| Formula | System | Method | d_avg of the bonds involved in the stretching mode [angstrom] |
|---|---|---|---|
| α-cristobalite SiO2(101) slab bearing 4.9 single silanols (≡Si-OH) per square nanometer of surface | band of the O-H stretch of weakly hydrogen-bonded OH bonded to Si (the lower in wavenumber of 2 such; one mode per cell) at the reacting site before the step O-H* + Hf(MeCp)2Me(OMe) → O-Hf(MeCp)Me(OMe)* + MeCpH, in-plane cell area of 1.6 nm² | DFT-PBEsol | 0.984 |